First-principles data

According to harmonic transition-state theory on RPBE//rev-vdW-DF2, the reaction CH3CH2OH* → CH2CH2OH* + H* on Mo(110) precovered with 1.7 PhEt per nm² (1.75 nm² cell, PhEt: ethylbenzene) (remark: the search may have missed a lower arrangement of the layer; the reactant is unbound in this method, so this means little) has a log10 of the forward rate constant in s⁻¹ (200 °C) of 2.4, a log10 of the forward rate constant in s⁻¹ (300 °C) of 4.0 and a log10 of the forward rate constant in s⁻¹ (400 °C) of 5.1.

At the r²SCAN on HSE06 geometries level, Al_Si-N_O in zircon-type HfSiO₄ (charge +1, spin 1/2, about C1 symmetry, nucleus: Hf with 8 O at 2.04 to 2.42 Å, 3.32 Å from the atom with the most spin) (remark: this charge is never the stable one) shows a net spin on the atom (in its Voronoi cell) of 0.005 electrons.

According to optB88-vdW//rev-vdW-DF2, dissociation of adsorbed CH₃N(CH₃)CH₂CH into CH₃N(CH₃)CHCH* and H* on Al-terminated NiAl(100) (remark: not checked against measurements) has a reaction energy (each species adsorbed separately) of -0.42 eV.

At the RPBE//rev-vdW-DF2 level, CH₃-precovered Ru(0001) (5.9 CH₃ per nm²) with adsorbed CH₃CHOH (1.02 nm² surface supercell) (remark: the same calculation in rev-vdW-DF2 missed its lab check on clean surfaces) shows a formation energy (against CH4(g), H2O(g) and H2(g)) of 3.03 eV and a change in adsorption energy from the clean surface (positive if weaker) of 0.56 eV.